Calculated properties

formula & space group & functional & result \\
\hline
beta-strontium cyanamide & R-3m, No. 166 & r2SCAN & one-dimensional r.m.s. amplitude of vibration of strontium atoms at 0 K 0.044 Å; one-dimensional r.m.s. amplitude of vibration of carbon atoms at 0 K 0.060 Å; one-dimensional r.m.s. amplitude of vibration of nitrogen atoms at 0 K 0.068 Å \\
Lu3RuO7 & Amm2, No. 38 & r2SCAN & one-dimensional r.m.s. amplitude of vibration of lutetium atoms at 0 K 0.031 Å; one-dimensional r.m.s. amplitude of vibration of ruthenium atoms at 0 K 0.029 Å; one-dimensional r.m.s. amplitude of vibration of oxygen atoms at 0 K 0.056 Å \\
ErMnO3 (erbium manganite) & Pnma, No. 62 & r2SCAN+U & one-dimensional r.m.s. amplitude of vibration of erbium atoms at 0 K 0.031 Å; one-dimensional r.m.s. amplitude of vibration of manganese atoms at 0 K 0.037 Å; one-dimensional r.m.s. amplitude of vibration of oxygen atoms at 0 K 0.054 Å \\
LaMn2Ge2 & I4/mmm, No. 139 & r2SCAN & one-dimensional r.m.s. amplitude of vibration of lanthanum atoms at 0 K 0.035 Å; one-dimensional r.m.s. amplitude of vibration of manganese atoms at 0 K 0.045 Å; one-dimensional r.m.s. amplitude of vibration of germanium atoms at 0 K 0.041 Å \\
Ag2PdRuF8 & P-1, No. 2 & r2SCAN & one-dimensional r.m.s. amplitude of vibration of silver atoms at 0 K 0.050 Å; one-dimensional r.m.s. amplitude of vibration of palladium atoms at 0 K 0.043 Å; one-dimensional r.m.s. amplitude of vibration of ruthenium atoms at 0 K 0.038 Å; one-dimensional r.m.s. amplitude of vibration of fluorine atoms at 0 K 0.073 Å \\
Na5OsO6 & C2/m, No. 12 & r2SCAN & one-dimensional r.m.s. amplitude of vibration of sodium atoms at 0 K 0.064 Å; one-dimensional r.m.s. amplitude of vibration of osmium atoms at 0 K 0.028 Å; one-dimensional r.m.s. amplitude of vibration of oxygen atoms at 0 K 0.056 Å \\
B1 yttrium nitride & - & r2SCAN & one-dimensional r.m.s. amplitude of vibration of yttrium atoms at 0 K 0.034 Å; one-dimensional r.m.s. amplitude of vibration of nitrogen atoms at 0 K 0.056 Å \\
BaSrCaSeO6 & F-43m, No. 216 & r2SCAN & one-dimensional r.m.s. amplitude of vibration of barium atoms at 0 K 0.034 Å; one-dimensional r.m.s. amplitude of vibration of strontium atoms at 0 K 0.047 Å; one-dimensional r.m.s. amplitude of vibration of calcium atoms at 0 K 0.042 Å; one-dimensional r.m.s. amplitude of vibration of selenium atoms at 0 K 0.031 Å; one-dimensional r.m.s. amplitude of vibration of oxygen atoms at 0 K 0.062 Å \\